DFT (LDA) gives VPd3Cu2 in P4/mmm a DOS near E_F (about ±0.2 eV) of 0.771 states/eV per atom.
DFT-PBEsol predicts that tetragonal MgNi2Ga in P4/mmm, tetragonal has a DOS near E_F (about ±0.2 eV) of 0.585 states/eV per atom, a ⟨v_F⟩ of 4.463 10⁵ m/s, a modulus of rigidity (Hill average) of 47.88 GPa, a VRH Young's modulus of 128.5 GPa, a C11 of 217.3 GPa and a C12 of 62.44 GPa.
DFT (LDA) predicts that SrMoF6 in C2/m (-0.75% biaxial strain in the (100) plane) has a DOS near E_F (about ±0.2 eV) of 0.948 states/eV per atom, a spin polarisation near the Fermi level of 100 % and a largest local magnetic moment (spin contribution) of 1.520 μB.
DFT-r2SCAN gives trigonal BaSi2 in P-3m1 (+0.75% biaxial strain in the (10-10) plane) a DOS near E_F (about ±0.2 eV) of 0.277 states/eV per atom, a ⟨v_F⟩ of 5.616 10⁵ m/s, an energy relative to the unstrained structure of 0.775 meV/atom and a mean in-plane stress σ_∥ (positive = tensile) of 0.742 GPa.
DFT (LDA) gives orthorhombic WTaRuNi in Pmmm, orthorhombic a DOS near E_F (about ±0.2 eV) of 0.717 states/eV per atom and a ⟨v_F⟩ of 4.929 10⁵ m/s.
DFT-HSE06 predicts that orthorhombic ZrTiV2N4 in Pmmm, orthorhombic has a DOS near E_F (about ±0.2 eV) of 0.449 states/eV per atom.
HISS+SOC predicts that orthorhombic AgSn in Cmcm, orthorhombic (remark: doubtful: it relaxed to a cell whose proportions differ from the given one's by over 8%) has a DOS near E_F (about ±0.2 eV) of 0.315 states/eV per atom and a ⟨v_F⟩ of 11.03 10⁵ m/s.
DFT (LDA) gives Ni2CuIn in P4/mmm a DOS near E_F (about ±0.2 eV) of 0.319 states/eV per atom and a relative energy vs. the I4/mmm polymorph of 11.02 meV/atom.
optB88-vdW predicts that tetragonal ZrNbRu2 in P4/mmm, tetragonal has a DOS near E_F (about ±0.2 eV) of 1.012 states/eV per atom and a ⟨v_F⟩ of 3.041 10⁵ m/s.
DFT-PBEsol predicts that CaScZn4 in Pmmm (-1% biaxial strain in the (001) plane) has a DOS near E_F (about ±0.2 eV) of 0.567 states/eV per atom, an energy relative to the unstrained structure of 1.534 meV/atom and a mean in-plane stress σ_∥ (positive = tensile) of -1.347 GPa.
MS2 gives tetragonal PdRh2 in I4/mmm, tetragonal a DOS near E_F (about ±0.2 eV) of 1.581 states/eV per atom and a ⟨v_F⟩ of 3.596 10⁵ m/s.
DFT (LDA) predicts that MnP-type nickel monosilicide in Pnma, orthorhombic ((100) plane strained biaxially by -1%) has a DOS near E_F (about ±0.2 eV) of 0.232 states/eV per atom, an energy relative to the unstrained structure of 2.347 meV/atom and a mean in-plane stress σ_∥ (positive = tensile) of -3.362 GPa.
AM05 predicts that orthorhombic Ti2HfSn in Cmcm, orthorhombic (using the Ti2TaSn cell parameters) has a DOS near E_F (about ±0.2 eV) of 0.720 states/eV per atom.
DFT-HSE06 gives cubic LiNi7 in Fm-3m, cubic a DOS near E_F (about ±0.2 eV) of 0.185 states/eV per atom, a spin polarisation near the Fermi level of 10.59 % and a largest local magnetic moment (spin contribution) of 1.124 μB.
r2SCAN+D3(BJ)-ATM+SOC gives tetragonal RhCu2In in P4/mmm, tetragonal (uniaxial [001] strain of +2.4%) a DOS near E_F (about ±0.2 eV) of 0.217 states/eV per atom, a ⟨v_F⟩ of 7.238 10⁵ m/s, an energy relative to the unstrained structure of 3.472 meV/atom and a uniaxial normal stress (compression negative) of 3.334 GPa.
DFT-HSE06 gives epsilon-titanium(II) oxide ((10-10) plane strained biaxially by -2.4%) a DOS near E_F (about ±0.2 eV) of 0.062 states/eV per atom, an energy relative to the unstrained structure of 18.93 meV/atom and a mean in-plane stress σ_∥ (positive = tensile) of -12.83 GPa.
HSE12s gives tetragonal Zr2PdAuCu2In2 in P-4m2, tetragonal a DOS near E_F (about ±0.2 eV) of 0.188 states/eV per atom.
LDA (VWN) predicts that rhombohedral Re2GaC in R3m, rhombohedral has a DOS near E_F (about ±0.2 eV) of 0.794 states/eV per atom and a ⟨v_F⟩ of 3.568 10⁵ m/s.
DFT-r2SCAN predicts that tetragonal SrPb2Bi in P4/mmm, tetragonal ((110) plane strained biaxially by -1.6%) has a DOS near E_F (about ±0.2 eV) of 0.571 states/eV per atom, a ⟨v_F⟩ of 6.263 10⁵ m/s, an energy relative to the unstrained structure of 3.767 meV/atom and a mean in-plane stress σ_∥ (positive = tensile) of -1.187 GPa.
r2SCAN+SOC predicts that orthorhombic ZrCu2Ni2Ga in Imm2, orthorhombic ((001) plane strained biaxially by -1%) has a DOS near E_F (about ±0.2 eV) of 0.690 states/eV per atom.
DFT (LDA) predicts that rhombohedral Hf3CN in R3m, rhombohedral has a DOS near E_F (about ±0.2 eV) of 0.631 states/eV per atom.
DFT-HSE06 gives tetragonal SrRuSi3 in I4mm, tetragonal (using the SrRuGe3 cell parameters) a DOS near E_F (about ±0.2 eV) of 0.468 states/eV per atom.
DFT-HSE06 predicts that tetragonal Sr2CuO4 in I4/mmm, tetragonal has a DOS near E_F (about ±0.2 eV) of 0.096 states/eV per atom.
LDA (VWN) gives tetragonal Mg4Co in I4/m, tetragonal a DOS near E_F (about ±0.2 eV) of 0.421 states/eV per atom.
optB88-vdW predicts that cubic YTiPdCu in F-43m, cubic has a DOS near E_F (about ±0.2 eV) of 1.317 states/eV per atom, a ⟨v_F⟩ of 2.497 10⁵ m/s, a spin polarisation near the Fermi level of 36.34 % and a largest local magnetic moment (spin contribution) of 0.696 μB.
LAK predicts that L12 Fe3Ga in Pm-3m, cubic ((001) plane strained biaxially by -1%) has a DOS near E_F (about ±0.2 eV) of 0.597 states/eV per atom, a ⟨v_F⟩ of 3.885 10⁵ m/s, a spin polarisation near the Fermi level of -45.47 %, a largest local magnetic moment (spin contribution) of 2.847 μB, an energy relative to the unstrained structure of -0.308 meV/atom and a mean in-plane stress σ_∥ (positive = tensile) of 0.410 GPa. Measurements on unstrained Fe3Ga (Fm-3m) find an ordered moment of 1.5 μB (for Fe, 298 K, site A).
DFT-r2SCAN predicts that orthorhombic La3ScS4 in Cmmm, orthorhombic has a DOS near E_F (about ±0.2 eV) of 0.530 states/eV per atom.
DFT-PBEsol predicts that Cu3Au-type Ni3In has a DOS near E_F (about ±0.2 eV) of 1.052 states/eV per atom, a ⟨v_F⟩ of 2.295 10⁵ m/s, a spin polarisation near the Fermi level of -45.03 % and a largest local magnetic moment (spin contribution) of 0.237 μB.
TM gives rhombohedral SrIrZnGa in R3m, rhombohedral a DOS near E_F (about ±0.2 eV) of 0.580 states/eV per atom and a ⟨v_F⟩ of 4.305 10⁵ m/s.
DFT-r2SCAN gives tetragonal Mg2La2Pd in I4/mmm, tetragonal ((001) biaxial strain, ε_∥ = +3%, ε_⊥ = 0) (remark: doubtful) a DOS near E_F (about ±0.2 eV) of 0.700 states/eV per atom.
DFT (LDA) predicts that tetragonal LaNiCuSi2 in I-4m2, tetragonal (using the ZrNiCuSi2 cell parameters) has a DOS near E_F (about ±0.2 eV) of 0.549 states/eV per atom.
rVV10 predicts that rhombohedral Nb2WC2 in R3m, rhombohedral has a DOS near E_F (about ±0.2 eV) of 0.516 states/eV per atom.